[mBEEF] SrSnP2O8 (space group No. 12): mean electron mass = 0.70 electron masses
[PET-OMAD-S (machine-learned potential)] Mg5ZnS2Te4 (space group No. 156): energy of formation = -0.90 eV per atom
[r²SCAN] lithium niobate-type magnesium titanate, uniaxial strain ε = -1% along [11-20]: static permittivity = 21.6 [measured: unstrained MgTiO3 (R-3): static permittivity 17 (ceramic, at 5 GHz)]
[GGA-PBEsol] BaW2O6 (space group No. 12): volume = 14.9 Å³ per atom
[r²SCAN] YScAg2S4 (space group No. 35): mean electron mass = 1.08 electron masses
[BEEF-vdW] Ba2ZrGeO6 (space group Fm-3m), on the lattice of Ba2ZrSnO6: calculated band gap = 2.46 eV
[HSE12] Sr2PbSnO6 (space group No. 14): calculated band gap = 2.74 eV
[HSE] RbLiZnF6 (space group No. 149), uniaxial [0001] strain of +1.5%, laterally clamped: density of states within about 0.2 eV of the Fermi level = 0.856 states/eV per atom
[r2SCAN+rVV10] MgAs2 (space group No. 98): hole mass (harmonic mean over directions) = 0.317 m_e
[GGA-PBEsol] Na2YBiTe4 (space group No. 10): elastic Debye temperature = 186.4 K
[mBEEF] Ti3Se (space group No. 167): calculated band gap = 0.00 eV
[GGA-PBEsol] TiW (space group P4/nmm): resistivity times mean free path, ρλ (in the basal plane) = 5.103 10⁻¹⁶ Ω m², resistivity times mean free path, ρλ (along c) = 8.367 10⁻¹⁶ Ω m²